Simulation summary

| formula | symmetry | case | method | remark | energy relative to the Cm ordering with 39% unlike pairs [meV atom⁻¹] |
|---|---|---|---|---|---|
| Al2As3Ga | Cm, #8 | Cm chemical order, 44% hetero-pairs | DFT (LDA) | doubtful: it includes the strain energy of another functional's geometry | 0.337 |